Computed values

With RPBE, we obtain for interstitial B at the coincidence interface of Al3Sc(111) with Ta-terminated WC-type TaN(0001) (one solute atom per 0.87 nm², matched at 1:4 surface cells, rotated by 0°, TaN strained by -1.6% and -1.6%) (remark: not checked against measurements; an idealized interface, with no sites tried inside the TaN) a lowest segregation energy relative to an interstitial site in bulk Al3Sc (negative = favored) of -0.76 eV. Calculations on interstitial F at the Σ5 (210)[001] symmetric tilt grain boundary in L12 Al3Sc (one solute atom per 1.12 nm²) with RPBE (remark: not checked against measurements) yield a lowest segregation energy relative to an interstitial site in bulk Al3Sc (negative = favored) of -1.07 eV. Calculations on N in an interstitial site at the Al3Sc(111)–Ti(0001) coincidence boundary (solute in its most stable interstice, coverage 1 atom per 0.87 nm², 1 surface cells matched to 4, twisted by 0°, Ti lattice strained -1.6% and -1.6%) with r²SCAN (remark: not checked against measurements; an idealized interface, with no sites tried inside the Ti) yield an E_segr vs interstitial solute in bulk Al3Sc (<0 = bound) of -1.70 eV. With r²SCAN, we obtain for nitrogen interstitial at the coincident-site interface joining Al3Sc(111) to the O-terminated α-quartz-type SiO2(0001) face (one solute per 0.87 nm² of interface, lattice-matched at 3:4 surface cells with a 30° twist, mismatch strain of 1.7% and 1.7% taken up by SiO2) (remark: not checked against measurements; an idealized interface, with no sites tried inside the SiO2; the partner has distorted; a lower structure may exist) a lowest segregation energy relative to an interstitial site in bulk Al3Sc (negative = favored) of -1.86 eV. Calculations on interstitial F at the coincidence interface of Al3Sc(111) with two sheets of graphene (solute coverage of one atom per 0.87 nm², surface unit cells matched 3:16, relative rotation 30°, 1.8% and 1.8% strain on graphene) with r2SCAN+rVV10 (remark: not checked against measurements; an idealized interface, with no sites tried inside the graphene) yield a lowest segregation energy relative to an interstitial site in bulk Al3Sc (negative = favored) of -2.43 eV. With PBEsol, we obtain for interstitial H at the coincidence interface of Al3Sc(111) with Ti-terminated TiN(111) (one solute atom per 0.87 nm², matched at 1:4 surface cells, rotated by 0°, TiN strained by -3.4% and -3.4%) (remark: not checked against measurements; an idealized interface, with no sites tried inside the TiN) a lowest segregation energy relative to an interstitial site in bulk Al3Sc (negative = favored) of -1.31 eV.